When the band of the antisymmetric C-H stretch of CH3 bonded to N (the higher in wavenumber of 2 such; 2 modes per cell) at the reacting site after the step O-H* + Hf(NEtMe)4 → O-Hf(NEtMe)3* + HNEtMe on Si(100)-(2×1), with one OH and one H on each dimer, and every OH on the same side of the row (1.2 nm² cell) is calculated with DFT (PBEsol) (remark: not checked against measurements; the product may have lower forms; rough, from few k-points), the per-cell infrared absorption intensity summed over x and y in the surface plane is 52 km/mol.
We ran DFT (PBEsol) on the band of the bend of CH bonded to two C (the 4th highest in wavenumber of 7 such; 2 modes per cell) at the reacting site after the step O-H* + SiPh(OMe)3 → O-SiPh(OMe)2* + MeOH on Q³ α-cristobalite SiO2(101) surface (4.9 SiOH nm⁻²) (lateral cell size 1.6 nm²) (remark: not checked against measurements; the product may have lower forms; rough, from few k-points) and found that its per-cell infrared absorption intensity summed over x and y in the surface plane is 0.2 km/mol.